Calculated properties

crystal & symmetry & case & functional & hole mass (harmonic mean over directions) [m_e] \\
\hline
ZrSnS$_{3}$Se & P3m1 & (0001) plane strained biaxially by +0.75% & rev-vdW-DF2 & 0.321 \\